crystal & symmetry & theory & lowest optical phonon at the zone centre (negative if imaginary) [cm⁻¹] \\
\hline
AgTi4SnC2 & P-6m2 & PET-OMat-S (machine-learned potential) & 65.33 \\